1. antipolar o-Hf₀.₅Zr₀.₅O₂ (201) film (Pbca, freestanding, 8 cation layers thick), indexed on a 10.0 × 5.2 × 5.1 Å cell, Hf and Zr in alternate planes, with 6 H2O taken up on each face per 75 Å² cell: r2SCAN+rVV10 (remark: not checked against measurements; some molecules are loosely bound and turn easily; sensitive to the arrangement of H) ⟨q_Bader⟩ of cations in cation layer 7 (numbered from the higher-E_vac side) 2.68 e, ⟨q_Bader⟩ of cations in cation layer 8 (numbered from the higher-E_vac side) 2.66 e